| Crystal | Symmetry | Case | Method | Remark | Result |
|---|---|---|---|---|---|
| YLu7N4Bi4 | #121 | - | MACE-MPA-0 (machine-learned potential) | - | highest zone-centre vibration of the computed cell 529.5 cm⁻¹; energy of mixing from Y2NBi and Lu2NBi in the P4/nmm structure 9.729 meV/atom |
| Sn3Ge2S2Se8 | #164 | Bi incorporated on the S sublattice, sublattice concentration 1/6 | optB86b-vdW | - | density of states within about 0.4 eV of the Fermi level 0.435 states/eV per atom |
| HfZrPd2Cu2Al2 | P-4m2 | - | SOGGA11 | - | density of states within about 0.4 eV of the Fermi level 0.414 states/eV per atom |
| La2OS2(0 1 0) | #36 | 22.9 Å slab | LDA | - | electron affinity 3.14 eV |
| Sc3CuZn3Si2 | P31m | neutral Sc vacancy, 27-atom cell | r2SCAN | - | density of states within about 0.4 eV of the Fermi level 0.341 states/eV per atom |
| Cd6Se5Te | Pmm2 | neutral Cd vacancy (site 4 of 4), 24-atom cell | TM | doubtful: the moment doesn't fit the electron count, so bands are partly filled on this k-mesh | net spin moment of the cell 0.707 μB; largest spin moment on one atom 0.131 μB |
| Th2Al2C3 | #58 | - | r2SCAN | - | formation energy -0.51 eV per atom |
| ZrTi2SnSe8 | #12 | 2D sheet, 1 monolayer | r2SCAN+D3(BJ) | - | work function 5.81 eV |
| ScAg8Zn2(1 1 0) | #12 | 11.9 Å slab | optPBE-vdW | - | density of states within about 0.2 eV of the Fermi level 0.437 states/eV per atom |
| La2BiO5 | P1 | neutral O interstitial, 32-atom cell | PBEsol0 | - | calculated widest gap near the Fermi level 3.154 eV; calculated gap between filled and empty levels 3.154 eV |
| K2PtBr4 | #123 | Se incorporated on the Br sublattice, sublattice concentration 1/16 | HSE06 | - | lattice constant a 7.515 Å; lattice constant c 4.391 Å; mean distance from the doped site to its nearest neighbour 2.341 Å; change in volume per atom 0.330 % |
| MgLaAu2Zn2(10-10) | #164 | 3.9 Å slab | PBEsol | - | surface energy 1.27 J/m² |
| GaS2 | #2 | 2D sheet, 1 monolayer | HISS | - | calculated smallest direct gap 2.767 eV; hole mass (harmonic mean over directions) 2.119 m_e |
| CuH6N2Br | C2/c | Te substituting for Br, 25% Te | r2SCAN+D3(BJ) | - | net spin moment of the cell 1 μB; largest spin moment on one atom 0.229 μB |
| Zr3RuFe2(1 0 1) | #123 | 6.0 Å slab | PBEsol | - | density of states within about 0.2 eV of the Fermi level 1.137 states/eV per atom; spin polarisation near the Fermi level -19.06 %; largest spin moment on one atom 1.659 μB |
| CsTiSeS2 | #2 | - | HSE06 | - | calculated smallest direct gap 1.857 eV |
| Al5AsTeSe3 | #44 | - | PBEsol | doubtful: the cell and its end members may not have kept one structure | energy of mixing from Al5AsSe4 and Al5AsTe4 in the Immm structure 15.08 meV/atom |
| Ag2GeSiTe4 | #42 | - | r2SCAN | - | density of states within about 0.4 eV of the Fermi level 0.076 states/eV per atom; shear modulus (Hill average) 13.78 GPa; Young's modulus (Hill average) 36.81 GPa; Poisson's ratio (Hill average) 0.335 |
| Ga4Al2PSb5 | #156 | Mg incorporated on the Ga sublattice (site 4 of 4), sublattice concentration 1/12 | LDA | doubtful: it includes the strain energy of another functional's geometry | substitution energy 0.21 eV |
| Heusler LiNi2Ge | - | neutral Ge monovacancy, 32-atom cell, chemical potentials of the pure elements | r2SCAN | - | formation energy 3.38 eV |
| Zr4PtGa3 | #25 | - | r2SCAN | - | lattice constant a 3.872 Å; lattice constant b 3.875 Å; lattice constant c 10.31 Å |
| SrMgPd2Ga(1 0 0) | #119 | 4.2 Å slab | PBEsol | - | calculated band gap 0.00 eV |
| Zn4P6N12O | #217 | - | SCAN0 | - | calculated widest gap near the Fermi level 5.530 eV; calculated gap between filled and empty levels 5.530 eV |
| Fe2P2O7 | #12 | neutral O monovacancy (site 3 of 3), supercell of 33 atoms | PBEsol | doubtful | calculated widest gap near the Fermi level 0.231 eV |
| InGa3P3Sb | P3m1 | (11-20) surface, 10.1 Å film | PBEsol | - | surface energy 0.52 J/m² |
| Cu2GeS2Te | #44 | P incorporated on the S sublattice, sublattice concentration 1/10 | LDA | doubtful: it includes the strain energy of another functional's geometry | substitution energy 1.27 eV |
| RuIrCo3(0 1 0) | #44 | 7.1 Å slab | PBEsol | - | magnetic moment 0.70 μB per atom |
| Fe5PtPdNi | #25 | neutral Pd monovacancy, 32-atom cell, chemical potentials of the pure elements | r2SCAN | - | formation energy 2.51 eV |
| PtS2 | #166 | 2D sheet, 1 monolayer | r2SCAN+D3(BJ) | - | electron effective mass 0.39 electron masses |
| ZrTiAs2 | P63mc | (11-20) surface, 9.2 Å film | LDA | - | work function 4.17 eV |
| Ag2Al | #129 | Pt incorporated on the Ag sublattice (next to 12 Ag), sublattice concentration 1/16 | LDA | doubtful | density of states within about 0.4 eV of the Fermi level 0.371 states/eV per atom |
| TaNbW2Mo4 | P2/m | - | PET-OMat-S (machine-learned potential) | - | volume 16.4 Å³ per atom |